Calculated properties

According to HSE06//r²SCAN+rVV10, hydroxylated monoclinic ZrO2(001), with 7.5 bridging OH per nm², after adsorbing 0.9 HF per nm² (1.07 nm² cell) has a ΔV_vac relative to the unmodified surface, referenced to the bulk-like potential in the slab interior of 0.06 eV.
According to rev-vdW-DF2//r²SCAN+rVV10, Ge(110), each top Ge atom capped by one H, after adsorption of 4.4 HF nm⁻² (1.36 nm² supercell) (remark: a rebuilt layer, which a real surface needn't reach; r2SCAN+rVV10 missed its lab check on level shifts) has a ΔV_vac relative to the unmodified surface, referenced to the bulk-like potential in the slab interior of 0.52 eV.